Relaxed structures from a DFT study of Al on Si's site at the Si core of the Frank partial of vacancy type in SiC (P63mc)

They can include metastable forms and reference structures, such as a clean host or a free molecule. Learned potentials proposed many of the starting structures, and made any amorphous part.

The defect in the dipole's cell (AlC360Si359, charge +1), relaxed in r2SCAN:
720
Lattice="15.9459 -19.0004 0.0069 16.0182 19.0004 0.1043 0 0 12.3107" pbc="T T T"
C 15.933 -9.075 0.031
Si 19.471 -8.439 0.047
C 14.195 -6.488 0.049
C 21.25 -9 0.051
C 19.479 -6.549 0.068
Si 15.981 -5.932 0.065
Si 21.233 -5.874 0.071
C 16.032 -4.059 0.099
C 21.249 -4.005 0.087
C 10.711 -3.706 0.065
Si 17.795 -3.442 0.102
Si 12.55 -3.336 0.099
C 17.878 -1.564 0.139
Si 21.348 -0.946 0.124
C 8.99 2.861 0.119
C 19.482 3.429 0.136
Si 21.229 4.025 0.098
Si 16.028 4.06 0.144
C 10.688 5.601 0.114
Si 7.115 5.742 0.066
C 16.01 5.931 0.119
C 21.269 5.868 0.099
Si 12.455 6.372 0.116
Si 17.765 6.578 0.109
C 7.124 7.65 0.064
C 12.467 8.25 0.096
C 17.767 8.467 0.089
Si 10.657 8.676 0.086
Si 15.988 9.081 0.09
C 10.661 10.558 0.066
C 12.696 -1.511 0.18
Si 10.983 -0.871 0.231
Si 16.134 -0.937 0.151
C 16.131 0.93 0.182
C 21.232 0.901 0.213
Si 14.39 1.55 0.201
Si 19.481 1.565 0.166
C 14.295 3.409 0.157
Si 10.733 3.742 0.151
C 11.048 0.917 0.29
Si 9.226 1.022 0.396
Si 6.355 0.232 1.224
C 4.491 -0.356 1.348
C 25.123 0.463 1.324
C 7.999 -3.315 1.406
C 2.626 -2.9 1.448
Si 4.456 -2.303 1.42
Si 0.786 0.324 1.432
C 16.777 -16.753 1.475
C 18.613 -14.201 1.522
C 13.222 -14.042 1.507
Si 15.026 -13.49 1.517
Si 20.403 -13.521 1.548
C 15.036 -11.572 1.544
C 9.722 -11.103 1.521
Si 13.282 -10.823 1.538
C 7.943 -8.383 1.503
Si 11.512 -8.146 1.54
C 6.164 -5.67 1.478
Si 7.97 -5.22 1.463
Si 24.212 -1.127 1.532
C 30.885 -0.307 1.549
Si 27.148 0.546 1.501
C 6.348 2.285 1.48
Si 2.661 2.877 1.472
C 20.398 -11.591 1.574
Si 18.605 -10.999 1.562
C 18.596 -9.098 1.58
C 13.263 -8.931 1.556
C 23.922 -8.752 1.601
Si 16.828 -8.459 1.576
Si 22.116 -8.312 1.595
C 16.844 -6.568 1.601
C 22.116 -6.441 1.607
C 11.519 -6.264 1.556
Si 18.609 -5.941 1.61
Si 13.339 -5.832 1.59
Si 23.864 -5.72 1.601
C 18.649 -4.064 1.636
C 13.4 -3.983 1.634
C 23.84 -3.896 1.598
Si 15.183 -3.419 1.644
Si 20.399 -3.414 1.635
Si 9.818 -3.01 1.607
Si 25.496 -2.989 1.595
C 29.105 -2.936 1.575
C 27.337 2.52 1.58
Si 29.176 3.024 1.588
Si 8.037 3.304 1.631
Si 23.882 3.775 1.591
C 8.027 5.215 1.617
C 23.917 5.629 1.595
Si 25.742 6 1.607
Si 9.775 6.093 1.645
Si 20.41 6.521 1.64
C 9.795 7.977 1.628
Si 7.979 8.368 1.605
C 15.122 8.422 1.633
C 20.416 8.397 1.622
Si 23.991 8.73 1.612
Si 13.327 8.939 1.63
Si 18.652 9.084 1.624
C 13.318 10.838 1.609
C 18.64 10.98 1.607
Si 11.509 11.291 1.603
Si 22.201 11.422 1.603
Si 16.856 11.636 1.605
C 11.495 13.207 1.591
C 16.839 13.557 1.587
Si 13.215 14.083 1.586
Si 18.637 14.176 1.579
Si 14.968 16.753 1.562
C 15.282 -1.554 1.689
C 20.499 -1.543 1.672
Si 13.552 -0.917 1.717
Si 18.734 -0.945 1.681
C 18.71 0.931 1.729
Si 16.956 1.565 1.72
Si 21.826 1.62 1.733
C 11.681 3.319 1.702
C 16.898 3.44 1.687
C 22.065 3.378 1.659
Si 13.409 3.989 1.692
Si 18.635 4.069 1.677
C 13.372 5.839 1.66
C 18.64 5.937 1.653
Si 15.122 6.538 1.654
C 9.952 -1.18 1.799
C 13.574 0.925 1.75
Si 11.831 1.505 1.804
C 8.767 -0.07 2.044
C 7.284 -0.558 2.609
Si 7.18 -2.507 2.9
Si 3.565 0.306 2.92
C 14.033 -16.692 3.014
Si 15.87 -16.098 3.02
Si 8.845 -7.845 3.042
C 8.832 -5.947 3.02
Si 5.312 -4.943 3.009
C 5.345 -3 2.97
C 1.715 -0.324 2.959
C 3.583 2.237 3.002
Si 5.402 2.907 3.027
C 15.908 -14.173 3.051
Si 17.71 -13.557 3.064
Si 12.377 -13.299 3.051
C 17.713 -11.638 3.094
C 12.376 -11.386 3.073
Si 15.939 -10.97 3.088
Si 21.262 -10.889 3.121
Si 10.633 -10.567 3.063
C 15.934 -9.074 3.108
C 21.25 -9 3.128
C 10.597 -8.677 3.071
Si 14.177 -8.366 3.101
Si 19.472 -8.438 3.125
Si 24.796 -8.049 3.141
C 14.196 -6.488 3.126
C 19.481 -6.547 3.146
C 24.798 -6.177 3.139
Si 15.982 -5.931 3.143
Si 21.237 -5.871 3.15
Si 10.661 -5.57 3.095
Si 26.521 -5.28 3.136
C 10.711 -3.707 3.143
Si 23.003 -3.326 3.143
C 26.492 -3.349 3.13
Si 28.154 -2.342 3.11
C 23.184 -1.415 3.128
C 28.04 -0.273 3.061
Si 29.958 0.357 3.084
Al 24.716 1.22 3.052
C 24.647 3.115 3.138
Si 26.528 3.331 3.139
C 5.38 4.87 3.08
C 26.589 5.246 3.147
Si 7.115 5.742 3.143
Si 23.078 6.336 3.148
C 7.124 7.65 3.142
C 23.075 8.208 3.149
C 10.661 10.558 3.144
C 21.303 10.852 3.145
C 15.973 10.982 3.148
Si 14.172 11.55 3.144
Si 19.536 11.592 3.142
C 14.145 13.492 3.127
C 19.527 13.51 3.122
Si 15.927 14.188 3.122
C 15.9 16.118 3.102
Si 17.726 16.752 3.089
C 16.034 -4.059 3.176
C 21.259 -3.998 3.167
Si 17.796 -3.441 3.18
Si 12.55 -3.337 3.177
C 17.88 -1.563 3.215
Si 16.136 -0.938 3.229
Si 21.393 -0.942 3.207
C 8.99 2.862 3.196
C 14.298 3.409 3.235
C 19.498 3.43 3.222
Si 10.733 3.742 3.229
Si 21.245 4.016 3.242
Si 16.031 4.06 3.223
C 10.688 5.601 3.192
C 16.011 5.931 3.196
C 21.276 5.86 3.181
Si 12.455 6.372 3.194
Si 17.767 6.578 3.189
C 12.467 8.25 3.173
C 17.767 8.467 3.167
Si 10.657 8.676 3.164
Si 21.32 8.964 3.157
Si 15.988 9.08 3.167
C 12.695 -1.511 3.258
Si 10.982 -0.872 3.308
C 16.136 0.929 3.26
C 21.401 0.914 3.321
Si 14.393 1.55 3.278
Si 19.542 1.572 3.272
C 11.047 0.916 3.367
Si 9.225 1.022 3.474
Si 6.354 0.232 4.301
C 4.491 -0.356 4.425
Si 7.969 -5.22 4.54
C 7.999 -3.315 4.484
C 2.626 -2.899 4.526
Si 4.456 -2.303 4.498
Si 0.788 0.325 4.508
Si 2.662 2.878 4.55
C 16.779 -16.753 4.552
C 18.614 -14.201 4.599
C 13.229 -14.036 4.584
Si 15.029 -13.487 4.594
Si 20.404 -13.52 4.626
C 15.038 -11.569 4.621
C 9.728 -11.094 4.6
Si 18.605 -10.998 4.639
Si 13.283 -10.822 4.616
C 13.263 -8.93 4.632
C 7.943 -8.382 4.581
Si 11.512 -8.146 4.617
C 11.519 -6.264 4.634
C 6.164 -5.67 4.556
C 30.89 -0.306 4.626
C 25.385 0.357 4.623
Si 27.244 0.5 4.634
C 6.348 2.285 4.557
Si 14.971 16.754 4.64
C 20.398 -11.59 4.651
C 18.596 -9.097 4.657
C 23.923 -8.752 4.679
Si 16.829 -8.458 4.654
Si 22.116 -8.312 4.673
C 16.845 -6.567 4.678
C 22.116 -6.443 4.686
Si 18.611 -5.939 4.688
Si 13.339 -5.832 4.667
Si 23.864 -5.725 4.68
C 18.652 -4.061 4.712
C 13.4 -3.983 4.711
C 23.844 -3.905 4.681
Si 15.183 -3.42 4.721
Si 20.403 -3.407 4.712
Si 9.817 -3.01 4.685
Si 25.504 -3.008 4.676
C 29.109 -2.936 4.652
C 20.509 -1.536 4.741
Si 24.266 -1.132 4.661
C 27.367 2.518 4.661
Si 29.188 3.028 4.665
Si 8.037 3.305 4.709
Si 23.877 3.819 4.682
C 8.027 5.215 4.695
C 23.926 5.661 4.686
C 13.371 5.839 4.737
C 18.641 5.935 4.73
Si 25.749 6.012 4.692
Si 9.775 6.093 4.722
Si 15.122 6.537 4.732
Si 20.412 6.52 4.723
C 9.795 7.977 4.705
Si 7.979 8.369 4.683
C 15.122 8.422 4.71
C 20.416 8.397 4.699
Si 23.992 8.731 4.691
Si 13.327 8.939 4.708
Si 18.652 9.084 4.702
C 13.318 10.839 4.687
C 18.64 10.98 4.685
Si 11.509 11.292 4.681
Si 22.201 11.422 4.681
Si 16.856 11.636 4.683
C 11.495 13.209 4.67
C 16.839 13.557 4.664
Si 13.216 14.084 4.663
Si 18.637 14.177 4.657
C 15.282 -1.554 4.765
Si 13.553 -0.917 4.794
Si 18.745 -0.946 4.755
C 13.575 0.925 4.825
C 18.737 0.925 4.8
Si 16.973 1.565 4.789
C 11.682 3.319 4.779
C 16.901 3.439 4.763
C 22.091 3.37 4.77
Si 13.41 3.989 4.769
Si 18.639 4.065 4.766
C 9.952 -1.18 4.877
Si 11.832 1.505 4.88
Si 22.226 1.533 4.955
C 8.766 -0.07 5.122
C 7.284 -0.558 5.687
C 5.345 -3 6.047
Si 7.18 -2.507 5.978
C 1.716 -0.323 6.038
Si 3.565 0.307 5.998
Si 24.537 1.262 5.976
C 14.042 -16.691 6.094
Si 15.874 -16.096 6.098
C 15.911 -14.171 6.128
Si 17.711 -13.556 6.142
Si 12.381 -13.294 6.128
Si 10.636 -10.564 6.142
Si 8.846 -7.843 6.12
C 8.832 -5.946 6.097
Si 5.312 -4.942 6.087
C 3.584 2.238 6.08
Si 5.403 2.907 6.105
C 17.714 -11.637 6.171
C 12.381 -11.382 6.151
Si 15.94 -10.969 6.166
Si 21.262 -10.889 6.199
C 15.934 -9.074 6.185
C 21.25 -9 6.206
C 10.598 -8.674 6.15
Si 14.177 -8.366 6.178
Si 19.471 -8.438 6.203
Si 24.797 -8.048 6.22
C 14.196 -6.488 6.203
C 19.48 -6.548 6.224
C 24.8 -6.176 6.218
Si 15.982 -5.931 6.22
Si 21.235 -5.871 6.227
Si 10.661 -5.57 6.172
Si 26.524 -5.277 6.218
C 21.255 -4 6.244
C 10.711 -3.706 6.22
Si 22.996 -3.326 6.219
C 26.5 -3.345 6.214
Si 28.17 -2.34 6.194
C 23.167 -1.427 6.201
C 28.109 -0.276 6.166
Si 29.98 0.354 6.177
C 24.7 3.092 6.196
Si 26.55 3.329 6.208
C 5.38 4.87 6.157
C 26.599 5.251 6.222
Si 7.115 5.743 6.221
Si 23.071 6.344 6.228
C 7.124 7.65 6.22
C 23.073 8.215 6.229
C 17.767 8.467 6.244
Si 10.657 8.676 6.242
Si 21.319 8.967 6.235
Si 15.989 9.081 6.245
C 10.662 10.558 6.222
C 21.302 10.854 6.222
C 15.973 10.982 6.226
Si 14.172 11.551 6.222
Si 19.536 11.593 6.22
C 14.146 13.492 6.205
C 19.527 13.511 6.2
Si 15.927 14.189 6.2
C 15.902 16.118 6.181
Si 17.727 16.752 6.167
C 16.034 -4.059 6.253
Si 17.797 -3.44 6.257
Si 12.55 -3.337 6.254
C 17.882 -1.563 6.288
C 12.695 -1.511 6.334
Si 16.139 -0.938 6.303
Si 21.375 -0.917 6.295
C 16.142 0.929 6.328
C 8.989 2.862 6.274
C 14.297 3.408 6.311
C 19.494 3.425 6.303
Si 10.733 3.742 6.306
Si 21.245 4.003 6.303
Si 16.031 4.058 6.3
C 10.688 5.601 6.269
C 16.01 5.93 6.273
C 21.273 5.86 6.262
Si 12.455 6.372 6.271
Si 17.766 6.577 6.266
C 12.467 8.25 6.251
Si 10.982 -0.872 6.386
C 11.047 0.916 6.444
C 21.297 0.917 6.424
Si 14.397 1.55 6.35
Si 19.559 1.557 6.361
Si 9.225 1.022 6.551
Si 6.354 0.233 7.379
C 4.491 -0.355 7.504
C 16.781 -16.752 7.631
C 6.164 -5.669 7.633
Si 7.97 -5.219 7.618
C 7.999 -3.314 7.562
C 2.626 -2.899 7.604
Si 4.456 -2.303 7.576
Si 0.793 0.325 7.591
C 25.268 0.459 7.565
C 6.348 2.285 7.635
Si 2.663 2.878 7.628
C 18.615 -14.2 7.677
C 13.231 -14.036 7.662
Si 15.03 -13.487 7.672
Si 20.404 -13.52 7.704
C 15.039 -11.569 7.699
C 20.398 -11.59 7.729
C 9.728 -11.094 7.677
Si 18.605 -10.998 7.717
Si 13.284 -10.82 7.694
C 18.596 -9.097 7.735
C 13.264 -8.929 7.711
Si 16.828 -8.458 7.731
C 7.944 -8.38 7.659
Si 22.117 -8.311 7.75
Si 11.513 -8.144 7.695
C 11.519 -6.263 7.712
Si 13.339 -5.832 7.745
C 29.114 -2.939 7.735
Si 24.236 -1.108 7.715
C 30.904 -0.306 7.712
Si 27.202 0.528 7.667
C 27.367 2.522 7.735
Si 29.19 3.028 7.742
Si 23.879 3.807 7.747
C 11.496 13.208 7.75
C 16.839 13.558 7.743
Si 13.218 14.083 7.743
Si 18.637 14.177 7.735
Si 14.976 16.754 7.721
C 23.923 -8.752 7.757
C 16.843 -6.568 7.756
C 22.117 -6.441 7.763
Si 18.609 -5.94 7.765
Si 23.866 -5.719 7.757
C 18.648 -4.064 7.79
C 13.4 -3.982 7.788
C 23.847 -3.897 7.757
Si 15.183 -3.419 7.797
Si 20.398 -3.408 7.79
Si 9.818 -3.01 7.763
Si 25.502 -2.984 7.753
C 15.282 -1.554 7.839
C 20.495 -1.544 7.822
Si 18.736 -0.939 7.832
Si 8.037 3.304 7.786
C 16.895 3.439 7.841
C 22.091 3.363 7.838
Si 13.409 3.989 7.845
Si 18.636 4.062 7.835
C 8.027 5.215 7.773
C 23.93 5.652 7.753
C 13.371 5.839 7.814
C 18.638 5.936 7.807
Si 25.752 6.01 7.764
Si 9.775 6.093 7.8
Si 15.122 6.537 7.808
Si 20.409 6.52 7.795
C 9.795 7.977 7.783
Si 7.979 8.368 7.761
C 15.122 8.422 7.787
C 20.414 8.399 7.777
Si 23.993 8.734 7.768
Si 13.327 8.939 7.785
Si 18.652 9.085 7.779
C 13.318 10.839 7.765
C 18.639 10.981 7.762
Si 11.509 11.292 7.76
Si 22.201 11.423 7.759
Si 16.855 11.636 7.761
Si 13.553 -0.917 7.869
C 13.575 0.925 7.899
C 18.702 0.928 7.879
Si 16.962 1.564 7.869
C 11.681 3.319 7.856
C 9.953 -1.18 7.954
Si 11.832 1.505 7.956
Si 22.175 1.518 8.016
C 8.767 -0.07 8.199
C 7.285 -0.557 8.765
Si 24.48 1.278 9.023
C 5.345 -3 9.125
Si 7.181 -2.507 9.056
C 1.718 -0.324 9.119
Si 3.566 0.307 9.078
C 14.038 -16.691 9.172
Si 15.872 -16.097 9.176
C 15.91 -14.172 9.207
Si 17.71 -13.556 9.22
Si 12.38 -13.295 9.205
C 17.714 -11.638 9.249
C 12.38 -11.382 9.228
Si 15.94 -10.97 9.244
Si 10.636 -10.564 9.218
C 10.598 -8.674 9.228
Si 8.846 -7.843 9.198
C 8.832 -5.945 9.175
Si 5.312 -4.942 9.165
C 28.063 -0.272 9.222
Si 29.963 0.356 9.244
C 3.584 2.238 9.158
Si 5.403 2.907 9.183
C 5.38 4.87 9.236
Si 17.727 16.752 9.247
Si 21.262 -10.889 9.277
C 15.933 -9.074 9.264
C 21.25 -8.999 9.284
Si 14.176 -8.366 9.257
Si 19.471 -8.438 9.28
Si 24.797 -8.048 9.297
C 14.195 -6.488 9.282
C 19.48 -6.548 9.301
C 24.8 -6.176 9.295
Si 15.98 -5.932 9.298
Si 21.235 -5.872 9.304
Si 10.661 -5.569 9.25
Si 26.521 -5.276 9.294
C 16.031 -4.06 9.331
C 21.253 -4.003 9.321
C 10.711 -3.706 9.298
Si 17.793 -3.442 9.333
Si 12.551 -3.336 9.332
Si 22.991 -3.324 9.292
C 26.494 -3.343 9.29
Si 28.16 -2.339 9.268
C 23.154 -1.424 9.272
C 24.694 3.099 9.266
Si 26.543 3.329 9.279
C 26.598 5.25 9.298
C 10.688 5.601 9.347
Si 7.115 5.742 9.299
C 21.271 5.86 9.334
Si 23.071 6.341 9.298
Si 12.455 6.372 9.349
Si 17.764 6.579 9.341
C 7.124 7.65 9.297
C 12.467 8.25 9.328
C 23.073 8.212 9.304
C 17.766 8.468 9.322
Si 10.658 8.676 9.319
Si 21.319 8.967 9.311
Si 15.988 9.081 9.322
C 10.662 10.557 9.3
C 21.302 10.854 9.3
C 15.972 10.983 9.303
Si 14.172 11.551 9.301
Si 19.536 11.593 9.298
C 14.146 13.492 9.285
C 19.527 13.511 9.278
Si 15.927 14.188 9.279
C 15.902 16.118 9.262
C 17.874 -1.566 9.365
C 12.697 -1.511 9.412
Si 16.132 -0.937 9.38
Si 21.359 -0.919 9.367
C 16.126 0.929 9.406
Si 14.388 1.55 9.429
Si 19.534 1.556 9.424
C 8.99 2.861 9.351
C 14.293 3.409 9.389
C 19.488 3.426 9.376
Si 10.734 3.742 9.384
Si 21.241 4.003 9.362
Si 16.026 4.06 9.375
C 16.008 5.931 9.35
Si 10.984 -0.871 9.463
C 11.049 0.917 9.521
C 21.265 0.914 9.502
Si 9.226 1.022 9.628
Si 6.355 0.233 10.457
C 7.999 -3.315 10.639
C 4.492 -0.356 10.582
C 25.254 0.456 10.594
C 16.777 -16.753 10.71
C 13.227 -14.038 10.74
Si 15.028 -13.488 10.75
C 7.943 -8.382 10.736
C 6.164 -5.67 10.711
Si 7.97 -5.22 10.696
C 2.627 -2.9 10.682
Si 4.456 -2.303 10.654
Si 0.786 0.325 10.668
Si 27.179 0.529 10.729
C 6.348 2.285 10.713
Si 2.661 2.877 10.706
C 18.613 -14.201 10.755
Si 20.403 -13.52 10.781
C 15.038 -11.57 10.777
C 20.398 -11.59 10.807
C 9.727 -11.095 10.754
Si 18.605 -10.999 10.795
Si 13.283 -10.822 10.772
C 18.596 -9.098 10.813
C 13.263 -8.93 10.789
C 23.922 -8.752 10.834
Si 16.827 -8.459 10.809
Si 22.116 -8.312 10.827
Si 11.512 -8.146 10.773
C 16.842 -6.569 10.834
C 22.116 -6.441 10.84
C 11.519 -6.264 10.79
Si 18.607 -5.942 10.842
Si 13.339 -5.832 10.823
Si 23.865 -5.72 10.833
C 23.844 -3.898 10.831
Si 9.818 -3.01 10.84
Si 25.497 -2.985 10.829
C 29.106 -2.934 10.812
Si 24.226 -1.112 10.779
C 30.883 -0.307 10.787
C 27.358 2.52 10.81
Si 29.183 3.027 10.818
Si 23.874 3.816 10.813
C 23.927 5.656 10.826
Si 25.751 6.01 10.839
Si 7.979 8.368 10.838
Si 23.992 8.73 10.844
C 13.318 10.838 10.843
C 18.639 10.981 10.84
Si 11.509 11.292 10.836
Si 22.201 11.422 10.836
Si 16.855 11.636 10.839
C 11.494 13.208 10.826
C 16.84 13.557 10.821
Si 13.215 14.084 10.82
Si 18.637 14.177 10.813
Si 14.969 16.754 10.798
C 18.644 -4.066 10.867
C 13.4 -3.983 10.867
Si 15.183 -3.419 10.876
Si 20.393 -3.415 10.864
C 15.282 -1.553 10.921
C 20.483 -1.55 10.896
Si 13.553 -0.916 10.949
Si 18.725 -0.946 10.907
C 18.679 0.923 10.945
Si 16.943 1.565 10.943
Si 8.038 3.304 10.864
C 11.681 3.319 10.935
C 16.89 3.44 10.917
C 22.084 3.372 10.903
Si 13.409 3.989 10.924
Si 18.628 4.067 10.902
C 8.027 5.214 10.851
C 13.371 5.839 10.892
C 18.637 5.938 10.883
Si 9.775 6.092 10.878
Si 15.122 6.538 10.886
Si 20.407 6.524 10.866
C 9.795 7.976 10.861
C 15.122 8.422 10.866
C 20.414 8.4 10.853
Si 13.327 8.939 10.863
Si 18.651 9.085 10.856
C 9.953 -1.179 11.032
C 13.574 0.926 10.981
Si 11.831 1.505 11.036
Si 22.17 1.528 11.047
C 8.768 -0.07 11.277
C 7.285 -0.558 11.842
Si 24.464 1.28 12.048
Si 7.181 -2.507 12.133
Si 5.312 -4.943 12.242
C 5.346 -3 12.203
C 1.715 -0.324 12.194
Si 3.565 0.306 12.154
C 3.583 2.237 12.235
C 14.029 -16.692 12.25
Si 15.868 -16.098 12.254
C 15.907 -14.174 12.284
Si 17.709 -13.557 12.298
Si 12.376 -13.298 12.282
C 17.713 -11.638 12.327
C 12.377 -11.385 12.306
Si 15.939 -10.971 12.321
Si 10.633 -10.568 12.297
C 10.598 -8.677 12.306
Si 14.176 -8.367 12.334
Si 8.846 -7.845 12.275
C 8.832 -5.946 12.253
Si 10.661 -5.57 12.328
Si 28.149 -2.341 12.345
C 23.138 -1.434 12.339
C 28.024 -0.271 12.299
Si 29.952 0.358 12.325
Si 5.402 2.907 12.26
C 24.681 3.092 12.33
C 5.38 4.869 12.313
C 15.9 16.117 12.337
Si 17.726 16.751 12.323
Si 21.262 -10.889 12.354
Si 24.796 -8.048 12.374
C 24.797 -6.176 12.373
Si 26.519 -5.278 12.37
Si 22.987 -3.332 12.365
C 26.489 -3.347 12.365
Si 26.532 3.327 12.351
C 26.592 5.245 12.376
Si 23.073 6.337 12.376
C 23.074 8.208 12.383
Si 21.319 8.964 12.389
C 21.302 10.852 12.378
C 15.972 10.982 12.381
Si 14.172 11.55 12.378
Si 19.536 11.592 12.375
C 14.145 13.492 12.361
C 19.527 13.51 12.355
Si 15.927 14.188 12.356
